Simulation summary

| formula | system | functional | remark | result |
|---|---|---|---|---|
| α-cristobalite SiO2(101) with 4.9 single silanols per nm² | Si atom (in C6H18N3Si; bonded to 3 N, and to O of the surface) of the adsorbed product of the step O-H* + SiH(NMe2)3 → O-Si(NMe2)3* + H2, coverage 0.61 per nm² | HSE06 ΔSCF on r2SCAN+rVV10 geometries | not checked against measurements; the product may have lower forms | core-level Si 2p3/2 binding-energy shift (relative to Si bonded to H and 3 N in gaseous SiH(NMe2)3) 0.88 eV |
| clean α-Al2O3(0001) | Si atom (bonded to 4 Cl) of intact adsorbed SiCl4, coverage 0.73 per nm² | PBEsol ΔSCF on r2SCAN+rVV10 geometries | not checked against measurements; at best metastable, as a reacted form is lower | E_B(Si 2p3/2) − E_B(Si 2p3/2 of Si bonded to 4 Cl in gas-phase SiCl4) -0.40 eV |
| bare monoclinic HfO2(-111) | Si atom (in C6H16NSi; bonded to 2 H and N, and to O of the surface) of reacted SiH3(NiPr2) (split into C6H16NSi (on O) and H (on Hf)), coverage 0.76 per nm² | r2SCAN ΔSCF on r2SCAN+rVV10 geometries | not checked against measurements; other products may be lower | Si 2p3/2 core-level shift (CLS) referenced to Si coordinated by 3 H and N in gas-phase SiH3(NiPr2) 0.23 eV; initial-state part of the Si 2p3/2 shift (relative to Si bonded to 3 H and N in gaseous SiH3(NiPr2)) 1.45 eV; final-state (screening) part of the Si 2p3/2 shift (relative to Si bonded to 3 H and N in gaseous SiH3(NiPr2)) -1.22 eV |
| Ru(0001) slab with an ordered (2×2) overlayer of O adatoms in threefold hcp positions (¼ monolayer) | Si atom (bonded to H and 3 N) of intact adsorbed SiH(NMe2)3, coverage 0.99 per nm² | PBEsol ΔSCF on r2SCAN+rVV10 geometries | not checked against measurements; at best metastable, as a reacted form is lower | core-level Si 2p3/2 binding-energy shift (relative to Si bonded to H and 3 N in gaseous SiH(NMe2)3, after adding the adsorbate-free surface's work function) 0.52 eV |